* Y-Ir compound YIr (Pnma, No. 62): r2SCAN nearest-neighbour Ir–Ir distance 2.58 angstrom, first-neighbor distance r(Y–Ir) 2.92 angstrom
* rubidium lithium niobium fluoride RbLiNbF6 (P-31c, No. 163): r2SCAN occupation n_4p per Rb atom 6.0, centre of gravity of the occupied Rb 4p states with respect to the top of the valence band -11.40 eV, occupation n_4d per Nb atom 2.5, centre of gravity of the occupied Nb 4d states with respect to the top of the valence band -5.71 eV, occupation n_2p per F atom 5.6, centre of gravity of the occupied F 2p states with respect to the top of the valence band -6.53 eV
* YPd6Al (P4/mmm): r2SCAN occupation n_4d per Y atom 2.0, yttrium 4d band centre (filled states only, Fermi level at zero) -2.60 eV, occupation n_4d per Pd atom 9.3, palladium 4d band centre (filled states only, Fermi level at zero) -2.65 eV, occupation n_3p per Al atom 1.8, aluminum 3p band centre (filled states only, Fermi level at zero) -3.95 eV
* Y-Nb-Pd compound YNb2Pd9 (P4/mmm, No. 123): r2SCAN atomic volume 15.9 A^3/atom